Computed values

- RbCO in Fmmm: HSE12 computed bandgap 3.8 eV
- Ga₂Mn₅Zn(100) surface in I4/mmm, #139, 9.4 Å film: HSE06 computed bandgap 0.0 eV